Simulation summary

Crystal & Space group & Theory & Energy of mixing from BiSb3SeTe5 and BiSb3STe5 in the Cm structure [meV/atom] \\
\hline
Bi2Sb6SeSTe10 & Pm & PBE+D3(BJ) & 1.328 \\